DFT results

r²SCAN predicts that an In atom (bonded to 5 O; to 6 O without the defect; 2.46 Å from the defect) at an O vacancy (charge +2; the missing O was bonded to 2 In and 2 Zn; nearest metals Zn at 1.9 Å, In at 1.9 Å, Zn at 2.0 Å, In at 2.5 Å and Zn at 3.0 Å) in amorphous In-Zn-O with In:Zn = 1:2 (remark: not checked against measurements; a learned potential made the glass; without the cell's charged background, about 0.2 eV higher per unit of positive charge; with the core hole its sign may differ) has an initial-state contribution to the In 1s binding energy shift from the average over In atoms in the defect-free film of 0.23 eV and an initial-state chemical shift of the In 1s XPS binding energy from the same atom's defect-free value of 0.19 eV. r²SCAN gives an In atom (bonded to 6 O; 3.51 Å from the defect) at an O vacancy (charge +2; the missing O was bonded to 2 In and 1 Ga; nearest metals In at 2.5 Å, Ga at 2.6 Å, In at 2.6 Å, In at 3.2 Å and In at 3.5 Å) in amorphous In-Ga-Zn oxide (In:Ga:Zn = 4:1:1) (remark: not checked against measurements; a learned potential made the glass; without the cell's charged background, about 0.2 eV higher per unit of positive charge; with the core hole its sign may differ) an initial-state contribution to the In 1s binding energy shift from the average over In atoms in the defect-free film of -0.14 eV and an initial-state chemical shift of the In 1s XPS binding energy from the same atom's defect-free value of -0.11 eV. r²SCAN gives an In atom (bonded to 5 O; 2.36 Å from the defect) at an O vacancy (charge +2; the missing O was bonded to 1 In, 1 Ga and 2 Zn; nearest metals Zn at 1.5 Å, Ga at 2.3 Å, In at 2.4 Å, Ga at 3.2 Å and Zn at 3.3 Å) in InGaZnO4 in a low-density amorphous state at 5.53 g/cm³ (remark: not checked against measurements; a learned potential made the glass; without the cell's charged background, about 0.2 eV higher per unit of positive charge; with the core hole its sign may differ) an initial-state contribution to the In 1s binding energy shift from the average over In atoms in the defect-free film of 0.27 eV and an initial-state chemical shift of the In 1s XPS binding energy from the same atom's defect-free value of 0.41 eV. r²SCAN predicts that an In atom (neighbours O at 2.12, 2.15, 2.21, 2.34, 2.48 and 2.61 Å; H at 1.87 Å; nearest metal In at 3.28 Å; 1.87 Å from the defect) at an O vacancy holding two H (charge 0; as two H on metals; the missing O was bonded to 3 In and 1 Ga; nearest metals In at 2.1 Å, Ga at 2.2 Å, In at 2.3 Å, In at 2.4 Å and In at 3.3 Å) in amorphous In-Ga oxide (In:Ga = 3:1) (remark: not checked against measurements; a learned potential made the glass; with the core hole its sign may differ) has an initial-state contribution to the In 1s binding energy shift from the average over In atoms in the defect-free film of 0.16 eV and an initial-state chemical shift of the In 1s XPS binding energy from the same atom's defect-free value of 0.20 eV.